Simulation summary

According to HSE06, SnGeSe2 in R-3m (+1% uniaxial strain along [11-20]) has a theoretical VBM–CBM gap of 0.00 eV.
At the r2SCAN+D3(BJ) level, ReTa4Se10 in Cm, No. 8 shows a ΔHf of -0.85 eV atom⁻¹.
According to rev-vdW-DF2, Pb4SSe2Te in C2/m, No. 12 (under biaxial strain of +0.75% in the (001) plane) (remark: doubtful) has a directionally averaged hole effective mass (harmonic mean) of 0.124 mₑ.
At the rMS-RPBEl level, Co3Hf2Si in P63/mmc, No. 194 shows a volume of 13.3 Å^3/atom.
At the r2SCAN+rVV10 level, NiGeO3 in R32, No. 155 (R32 configuration, 75% heteroatomic pairs) shows a magnetic moment per atom of 0.40 Bohr magnetons per atom.
According to r2SCAN, MgSn2Se3 in C2/m (C2/m order) has a volume of 25.3 Å^3/atom.
According to PBEsol, CuPd7 in Fmmm, No. 69 has a θD^el of 295.6 K.
According to HSE06, Mg2Pb3GeSn2Se8 in C2/m has a volume of 25.9 Å^3/atom.